DFT results

formula & space group & theory & result & lab value \\
\hline
SrAgNiF6 & P2_1/c, #14 & r2SCAN+U & cell volume per atom 14 A^3/atom & - \\
Mg2SnS4 & P4_122, #91 & DFT (r2SCAN) & energy above the ground-state hull 12 meV/atom; cohesive energy per atom 3.80 eV/atom; mass per unit volume 3.25 g cm⁻³; heat of formation with spin-orbit effects included -1.155 eV/atom & Mg2SnS4 (orthorhombic, Pnma): density = 3.237 g/cm³ (single crystal, calculated from X-ray cell) \\
BaAgAuSe2 & Cmme, #67 & r2SCAN+rVV10 & occupation n_4p per Se atom 5.1; centre of gravity of the occupied Se 4p states with respect to the top of the valence band -3.03 eV & - \\
RbKAg2Po2 & P-3m1, #164 & r2SCAN+rVV10 & energy above the ground-state hull 2 meV/atom; cohesive energy per atom 2.76 eV/atom; mass per unit volume 6.15 g cm⁻³; heat of formation with spin-orbit effects included -0.531 eV/atom & - \\